First-principles data

| formula | space group | method | highest zone-centre vibration of the computed cell [cm⁻¹] |
|---|---|---|---|
| gray As | R-3m | GGA-PBE | 245.4 |